Simulation summary

## SrMo₂Si₂C (No. 123), +2.4% shear deformation between [100] and [001]
r²SCAN results
lowest optical phonon at the zone centre (negative if imaginary): 137.8 cm⁻¹

## Cd5HgSe4Te2 (P3m1)
LDA results
lowest optical phonon at the zone centre (negative if imaginary): 17.79 cm⁻¹

## MnCo (No. 65)
PBEsol results
remark: not the ground state; doubtful
lowest optical phonon at the zone centre (negative if imaginary): 177.6 cm⁻¹

## Bi₂OS₂ (No. 72), +3% shear deformation between [100] and [001]
r²SCAN results
lowest optical phonon at the zone centre (negative if imaginary): -45.69 cm⁻¹
mean electronic relative permittivity: 10.56
long-wavelength refractive index (mean over directions): 3.250